Calculated properties

| Compound | Space group | Theory | Remark | avg. NN distance at the Ni site (4 neighbors) [Å] |
|---|---|---|---|---|
| ordered Cd$_2$NiSe$_{1.5}$Te$_{1.5}$ | Pm, no. 6 | GGA-PBE | - | 2.521 |
| ordered NiCd$_{0.5}$Zn$_{0.5}$O$_2$ | Cm, no. 8 | GGA-PBE | not the ground state | 2.026 |
| CdNiSeTe | Cm | GGA-PBEsol | - | 2.425 |
| Cd1 Ge2 Ni1 O4 | Cm, no. 8 | rev-vdW-DF2 | - | 2.119 |
| Hg1 Ni1 O2 | P2$_1$/c, no. 14 | GGA-PBEsol | - | 1.853 |